DFT results

Compound  Symmetry  System  Method  Hole mass (harmonic mean over directions) [m_e]
Zn3CdSn2O8  Pm  -3.6% strain along [001], no Poisson relaxation  AM05  1.484